Compound  Space group  System  Theory  Remark  Result  observed
CrAl3O6  No. 146  -  DFT-PBEsol  -  max. atomic spin moment m_s 2.683 μB  -
CuPt-ordered Ga2AsSb  R3m  +3% uniaxial strain along [0001]  DFT (LDA)  doubtful  N(E) within ~0.2 eV of E_F 0.042 states/eV per atom  -
MnVNP  Cc  +1.6% biaxial strain in the (001) plane, other dimensions held  DFT (LDA)  doubtful: the average over energy may be far from the value at the Fermi level itself, and can even change the other way  N(E) within ~0.4 eV of E_F 0.795 states/eV per atom  -
AuSbTe2  No. 160  -1.5% biaxial strain in the (0001) plane  DFT (LDA)  -  average volume per atom 26 A^3/atom  -
RuCo3NiSi10  No. 44  +3% biaxial strain in the (001) plane  LAK  -  N(E) within ~0.4 eV of E_F 0.340 states/eV per atom  -
BeO  P42/mnm  +2% biaxial strain in the (001) plane  DFT (r2SCAN)  without LO-TO splitting  maximum zone-center phonon frequency (no LO-TO splitting) 984 cm^-1  unstrained BeO (bromellite, P63mc): highest zone-centre phonon 1097 cm⁻¹ (Raman)
Ga8As7P  P3m1  -2.4% biaxial strain in the (0001) plane, other dimensions held  PET-MAD-S 1.6+D3(BJ) (machine-learned potential)  -  minimum optical phonon frequency ω_min at the Γ point (imaginary modes negative) 30.95 cm^-1  -
CoCu2  No. 139  +3.6% shear strain between [001] and [100]  DFT-PBE  -  net magnetic moment μ 0.5 Bohr magnetons per atom  -
CsBrF  I4/mmm  +1.5% biaxial strain in the (001) plane, other dimensions held  DFT-PBEsol  -  average nearest-neighbor distance 2.571 Å; minimum first-shell distance around F 2.418 Å; maximum first-shell F–neighbour separation r_max 2.418 Å  -
MgZnO2  P3m1  -1% biaxial strain in the (10-10) plane  HSE06@PBE  -  computed band gap 3.5 eV  Mg0.5Zn0.5O (alloy): band gap 4.5 eV (film)
MgPbSSe  No. 160  -2.4% biaxial strain in the (11-20) plane, other dimensions held  DFT (LDA)  -  m_h* (harmonic average over directions) 0.242 m_0; E_strain 13.52 meV per atom; half-trace of the in-plane stress tensor (compression negative) -4.245 GPa  -
Zr6PtGa2  No. 189  -  DFT-PBE  -  average volume per atom 21 A^3/atom  -
Sc2TaNbO8  No. 82  -  PBE0  -  computed band gap 5.8 eV  -
ZrTiSi2  No. 31  -  DFT (r2SCAN)  doubtful: the average over energy may be far from the value at the Fermi level itself, and can even change the other way  N(E) within ~0.2 eV of E_F 0.267 states/eV per atom  -
Be3Cu  No. 12  -  DFT (LDA)  -  minimum first-shell distance around Cu 2.234 Å; maximum first-shell Cu–neighbour separation r_max 2.672 Å  -
Al4P2BiSb  No. 25  -  HSE06@PBE  doubtful: the step to a band edge, which was taken from another method's bands, may not hold here  computed direct band gap 0.867 eV  -